compound & space group & method & volume [Å³ per atom] \\
\hline
orthorhombic LaLu3Cr4C2Si4 & Amm2 & HSE06 & 16 \\
Fe4TeSe3S4 & Cm & mBEEF & 16 \\
cubic Hf4Ni7PdSn4 & P-43m & HISS & 15 \\
orthorhombic AgCu6 & Immm & PET-OMat-S (machine-learned potential) & 13 \\
orthorhombic Mg3S2Se & Immm & MS-PBEl & 19 \\
HfPtAl & P-62m & PBEsol & 17 \\
monoclinic Sr2CaV2O8 & Cm & r2SCAN & 14 \\
tetragonal ordered Sr1.5Ca0.5Zn & P4/mmm & PBEsol & 34 \\
BaSrPd2Pb6 & Amm2 & MACE-MPA-0 (machine-learned potential) & 31 \\
monoclinic Ta2W5 & C2/m & r2SCAN & 16 \\
orthorhombic CaRhFeAs2 & F222 & r2SCAN & 18 \\
rhombohedral In3Bi3S8 & R-3m & r2SCAN & 27 \\